Computed values

## trigonal W4AgRhAl6 (#164)
rSCAN results
density of states within about 0.4 eV of the Fermi level: 0.340 states/eV per atom

## rhombohedral TaIr3O8 (#148)
TM results
density of states within about 0.4 eV of the Fermi level: 0.415 states/eV per atom

## hexagonal ZrCr2AlC2 (#194), keeping the TiCr2AlC2 lattice
r2SCAN results
density of states within about 0.4 eV of the Fermi level: 0.742 states/eV per atom
shear modulus (Hill average): 140.1 GPa
Young's modulus (Hill average): 348.9 GPa
elastic constant C11: 394.9 GPa
elastic constant C12: 118.1 GPa
elastic constant C13: 168.3 GPa

## delta-MoN (#186), at a pressure of 15 GPa
LDA (VWN) results
density of states within about 0.4 eV of the Fermi level: 0.388 states/eV per atom

## Sr4Pd8Bi3Sb (Fmm2), -3% biaxial strain in the (010) plane
r2SCAN results
density of states within about 0.4 eV of the Fermi level: 0.446 states/eV per atom
energy relative to the unstrained cell: 13.45 meV/atom
mean in-plane stress, positive in tension: -2.961 GPa

## monoclinic Co2PtPd8 (#12)
PBEsol results
density of states within about 0.4 eV of the Fermi level: 1.274 states/eV per atom
spin polarisation near the Fermi level: -36.63 %
largest spin moment on one atom: 2.084 μB

## trigonal ordered Ta0.5Nb0.5S2 (#164), (0001) in-plane biaxial strain of +2%
HSE12s results
density of states within about 0.4 eV of the Fermi level: 0.616 states/eV per atom

## LiZrPdIn (P-43m)
WC results
density of states within about 0.4 eV of the Fermi level: 0.325 states/eV per atom

## tetragonal Pt5NiSb (#123)
vdW-DF results
density of states within about 0.4 eV of the Fermi level: 1.037 states/eV per atom
largest spin moment on one atom: 0.633 μB

## monoclinic Ru6Cu2IrCo6 (#8)
r2SCAN results
remark: not the ground state
density of states within about 0.4 eV of the Fermi level: 0.996 states/eV per atom
spin polarisation near the Fermi level: -9.64 %
largest spin moment on one atom: 2.055 μB

## orthorhombic CuCrO4 (#63), +1.6% [100] uniaxial strain
HLE17 results
remark: doubtful: this method may have relaxed the cell to another structure than the given one
density of states within about 0.4 eV of the Fermi level: 0.298 states/eV per atom

## NbW3S5Te3 (P3m1), +3% biaxial strain in the (0001) plane
LDA results
density of states within about 0.4 eV of the Fermi level: 0.261 states/eV per atom

## orthorhombic PbSn2HgTe4 (#74), Imma ordered phase, 46% dissimilar pairs
LDA results
density of states within about 0.4 eV of the Fermi level: 0.321 states/eV per atom

## orthorhombic BaMgCdGa2 (#22), keeping the BaMgZnGa2 lattice
r2SCAN results
density of states within about 0.4 eV of the Fermi level: 0.411 states/eV per atom

## ZrSnPt3Se10 (P3m1), +1.6% biaxial strain in the (0001) plane
LDA results
density of states within about 0.4 eV of the Fermi level: 0.231 states/eV per atom

## trigonal W3ZrS7Te (#156), at a pressure of 1 GPa
LDA results
remark: doubtful: the average over energy may be far from the value at the Fermi level itself, and can even change the other way
density of states within about 0.4 eV of the Fermi level: 0.160 states/eV per atom